Calculated properties

PBEsol run on MgPb2Sn2Te5 (Imm2) finished: bulk modulus = 46 GPa
PET-MAD-S 1.6 (machine-learned potential) run on CsRbGeBr3Cl (I4mm) finished: formation energy = -1.58 eV per atom
PBEsol run on AgCaSbO4 (I-4) finished: elastic Debye temperature = 118.8 K
r²SCAN run on Na2BeGeSe3S (P1), -0.75% biaxial strain in the (001) plane finished: calculated smallest direct gap = 2.792 eV
r²SCAN run on BaP3 (C2/m), +2% biaxial strain in the (100) plane finished: longest distance from P to its first shell of neighbours = 2.236 Å, strain normal to the (100) plane = -1.654 %
r2SCAN+D3(BJ) run on CsKP2O4 (C2) finished: mean electron effective mass = 1.12 electron masses
HSE06+D3(BJ) run on AsSeI (P21/m) finished: highest zone-centre vibration of the computed cell = 262.4 cm⁻¹
HSE06 run on AgCd2AlSe4 (I-42m) finished: lowest optical phonon at the zone centre (negative if imaginary) = 38.09 cm⁻¹
PBEsol run on V8NiPd3 (C2/m) finished: bulk modulus = 213 GPa
PBEsol run on CuInSe2 (P3m1) finished: lowest optical phonon at the zone centre (negative if imaginary) = 32.27 cm⁻¹, mean lattice thermal conductivity at 300 K = 4.768 W/(m K), lattice thermal conductivity across the c axis at 300 K = 5.511 W/(m K), mean lattice thermal conductivity at 300 K with a single isotope of each element = 4.802 W/(m K) [experimental value: CuInSe2 (I-42d): thermal conductivity = 3.7 W/(m K) (298 K); CuInSe2 (chalcopyrite, I-42d): thermal conductivity = 0.09 W/(cm K)]
PET-OMAD-S (machine-learned potential) run on MgRhZnGa (F-43m) finished: volume = 14.5 Å³ per atom
r²SCAN run on CaLa2Ga3 (P4/mmm) finished: calculated band gap = 0.00 eV